Within RPBE//r2SCAN+rVV10, a neutral Y atom on Ga's site in H-covered GaN(000-1) (H on three top atoms in four, 1.05 nm² cell) (remark: r2SCAN+rVV10 missed its lab check) is found to have a ΔE$_{seg}$(L6→L2), negative for favourable segregation of -0.25 eV.